Computed values

With r²SCAN+rVV10, we obtain for a slab model of the tetragonal HfO2 (112) surface (P42/nmc, free-standing, 8 cation layers) (indexed on a 3.6 × 3.6 × 5.2 Å cell, with 1 × (O replaced by NH) on each face per 36 Å² cell) (remark: not checked against measurements; it may have no barrier to the lower form; only metastable) a mean surface M–(μ_2-OH) distance of 2.31 Å and an average q_Bader of surface OH bound to 2 cations of -0.73 e.